LaNi2SbN(100) [Cmcm], 3.8 Å slab by GGA-PBEsol => vacuum work function 3.22 eV
MoRh3Zn2 [P4/mmm], (101) surface, 8.2 Å film by HSE (remark: doubtful: it includes the strain energy of another functional's geometry) => surface energy per unit area 2.20 J/m2